DFT results

initially bare monoclinic HfO2(-111), after adsorbing 1.5 HF per nm², 1.31 nm² cell / HSE06//r²SCAN+rVV10 / HOMO level of the slab relative to vacuum -7.52 eV / conduction band minimum of the slab relative to vacuum -1.90 eV
MeOH adsorbed on Si(111), with one H on each top Si atom, coverage 0.87 per nm², intact / RPA+rSE@PBEsol//r²SCAN+rVV10 (remark: not checked against measurements) / adsorption energy (negative if bound) -0.20 eV
ZnO, nitrogen at an interstitial site, charge +1, Cs symmetry, local vibrational mode: the highest of 2, mainly a stretch of O-N / r²SCAN (remark: its lab check passed, but had no case like this) / harmonic ¹⁴N → ¹⁵N isotope shift for the defect N atom -25.1 cm-1 / change in harmonic vibrational frequency on ¹⁸O labelling of one ¹⁶O lying 1.26 Å from the N of the defect -37.6 cm-1
amorphous In-Ga-Zn-O (In:Ga:Zn = 5:1:6), In atom (neighbours O at 2.05, 2.05 and 2.13 Å; nearest metal Zn at 3.32 Å; 1.98 Å from the defect) with the most spin in its sphere at an O vacancy (charge +1; the missing O was bonded to 2 In and 2 Zn; nearest metals In at 2.0 Å, Zn at 2.1 Å, In at 2.2 Å, Zn at 2.6 Å and Ga at 3.6 Å) / LAK on r²SCAN geometries (remark: not checked against measurements; a learned potential made the glass; the isotropic part lacks core polarization; this form is never the stable one in HSE06) / A_iso(¹¹⁵In) 4217 MHz / principal hyperfine parameter A_ii of ¹¹⁵In (smallest in magnitude) 4101 MHz / ¹¹⁵In HFCC (intermediate-magnitude principal component) 4104 MHz / ¹¹⁵In HFCC (largest-magnitude principal component) 4446 MHz
EtCp/Ni(111), 0.85 nm² cell / RPBE//rev-vdW-DF2 (remark: not checked against measurements) / average formation energy per adsorbate with respect to CH4 and H2 gases, 1.2 adsorbates/nm² 7.75 eV / average formation energy per adsorbate with respect to CH4 and H2 gases, 2.4 adsorbates/nm² 8.17 eV / average formation energy per adsorbate with respect to CH4 and H2 gases, 3.5 adsorbates/nm² 8.81 eV
interstitial O in amorphous In-Ga-Zn oxide (In:Ga:Zn = 1:2:1), at a site where it rests at charge 0 as a peroxide ion, with O bonded to Ga at 1.93 Å, Zn at 2.11 Å, and O bonded to Ga at 1.93 Å, In at 2.23 Å / HSE06 (relaxed in HSE06) (remark: a learned potential made the glass; not checked against measurements, and a related check on crystals missed; one site in one model) / trap depth E_c − E_t (-/0) 1.04 eV / trap depth E_c − E_t (2-/-) 1.30 eV / trap level E_t − E_v (2-/0) 1.65 eV / trap level E_t − E_v (-/0) 1.79 eV / trap level E_t − E_v (2-/-) 1.52 eV
the reaction C2H5* + O* → C2H4* + OH* on Cu(111) / optB88-vdW//rev-vdW-DF2 (remark: not checked against measurements) / ΔE_rxn (species adsorbed separately) -0.46 eV
a-InZnO (In:Zn = 1:3), Zn atom (with a share of the trapped electrons; neighbours O at 1.92, 1.99 and 2.13 Å; nearest metal Zn at 2.39 Å; 1.83 Å from the defect) at an O vacancy holding one H (charge -1; as H on metal; the missing O was bonded to 1 In and 3 Zn; nearest metals Zn at 1.5 Å, Zn at 1.7 Å, Zn at 1.8 Å, Zn at 2.6 Å and Zn at 2.9 Å) / r²SCAN (remark: a learned potential made the glass; metals trap two of the electrons, and in HSE06 such forms are almost never as stable as charge +1) / sphere-projected s population difference for the same atom (defective minus defect-free) 0.05
the gas-phase dissociation ZrFCl → ZrF + Cl / PBE0-D3(BJ)//ωB97X-D3(BJ) (remark: not checked against measurements; a ground state's spin is unsure) / bond cleavage energy at 0 K 5.38 eV
bare ruthenium(0001), tetrakis(dimethylamido)molybdenum adsorbed, 1.01 nm² cell / optB88-vdW//r²SCAN+rVV10 (remark: not checked against measurements; crowded by its periodic images) / molecular ΔE_ads (negative for binding) -3.64 eV
2H-MoSe2 (P6_3/mmc, #194), arsenic substitutional on molybdenum / HSE (remark: this method missed its lab check on levels) / no-phonon line energy for electron trapping by the defect in charge state 0 0.82 eV / Franck-Condon shift d_FC for capture of an electron by a center of charge 0 0.02 eV / E_em (radiative e⁻ capture, initial charge 0) 0.80 eV / emission linewidth at room temperature for electron capture by the 0 charge state 0.08 eV
the gas-phase dissociative electron attachment e⁻ + NbFCl → NbF + Cl⁻ / CCSD(T)//ωB97X-D3(BJ) (remark: not checked against measurements) / thermodynamic threshold energy at 0 K 1.67 eV